First-principles data

an O vacancy near the interface of monoclinic ZrO2(001) on amorphous SiO2 (1.5 Å into the monoclinic ZrO2 from interface 1, at a site bonded to 3 Zr) was studied in HSE (remark: one site in one model; shallow levels aren't counted; includes a wider rearrangement of the stack), where its stable charge q for EF at the VBM of monoclinic ZrO2 equals 2 e and its lowest-energy charge state with EF at the CBM of monoclinic ZrO2 equals -1 e.